Computed values

A nearest-neighbor $\mathrm{Zr_{Al}}$–$\mathrm{O_{N}}$ pair in 2H-aluminum nitride (charge +1, spin 1/2, about Cs symmetry, nucleus: N with 4 Al at 1.90 to 2.00 Å and 1 Zr at 2.69 Å, 2.69 Å from the atom with the most spin) was studied in PBEsol on HSE06 geometries, where its isotropic ¹⁴N hyperfine coupling a equals 3.64 MHz, its axial ¹⁴N hyperfine coupling b (A∥ = a + 2b) equals 0.90 MHz, its quadrupole coupling eQVzz/h of ¹⁴N equals 0.77 MHz and its net spin on the atom (in its Voronoi cell) equals 0.029 electrons.